Computed values

When triclinic C<sub>14</sub>H<sub>30</sub>Cl<sub>2</sub>N<sub>4</sub>O<sub>8</sub> [P1, no. 1] (under 1 GPa) is calculated with M05-2X, the calculated smallest direct gap is 8.929 eV. We ran HSE06@PBE on monoclinic In<sub>2</sub>TaNbO<sub>8</sub> [P2, no. 3] ((010)-plane biaxial strain: +1.2%) and found that its calculated smallest direct gap is 5.323 eV. When rhombohedral Ag<sub>7</sub>Zr<sub>6</sub>F<sub>31</sub> [R-3, no. 148] (+0.5% [11-20] uniaxial strain) is calculated with evGW0@r2SCAN, the calculated smallest direct gap is 6.317 eV. We ran HSE06+D3(BJ) on monoclinic VNO<sub>2</sub>F<sub>6</sub> [C2/m, no. 12] and found that its calculated smallest direct gap is 5.065 eV. We ran HSE06 on tetragonal YNbSe<sub>4</sub> [I4<sub>1</sub>/a, no. 88] (under 2 GPa) and found that its calculated smallest direct gap is 1.105 eV. When triclinic MgCdZn<sub>4</sub>S<sub>2</sub>Se<sub>4</sub> [P1, no. 1] is calculated with HSE06, the calculated smallest direct gap is 2.563 eV. When MgSbTe2Cl [C2/m] is calculated with r²SCAN, the calculated smallest direct gap is 1.549 eV. When Ca2Li2STeF2 [P4mm] is calculated with HSE06, the calculated smallest direct gap is 3.048 eV. We ran LDA on triclinic C<sub>14</sub>H<sub>12</sub>O<sub>8</sub>S<sub>4</sub> [P-1, no. 2] (-0.5% [001] uniaxial strain) and found that its calculated smallest direct gap is 0.721 eV. When monoclinic PbBi<sub>2</sub>Te<sub>2</sub>Se<sub>2</sub> [P2/m, no. 10] (+1.5% [100] uniaxial strain) is calculated with N12-SX, the calculated smallest direct gap is 0.865 eV. When monoclinic Ag<sub>2</sub>ZnSiO<sub>4</sub> [Pc, no. 7] ((010)-plane biaxial strain: +1%) is calculated with HSE06, the calculated smallest direct gap is 2.355 eV. We ran HSE06 on hexagonal CsLaS<sub>2</sub> [P6<sub>3</sub>/mmc, no. 194] and found that its calculated smallest direct gap is 3.646 eV.